Simulation summary

[r2SCAN+rVV10] AgMoPO4F2 [P-1, no. 2]: crystallographic density Dx = 4.72 g cm⁻³, energy above the lowest-energy combination of other phases = 39 meV per atom, atomisation energy per atom = 5.00 eV per atom, DOS at the Fermi level = 0.03 per eV per atom
[r2SCAN+rVV10] ZrNO4 [P2_1, no. 4]: magnetic moment = 0.00 μB per atom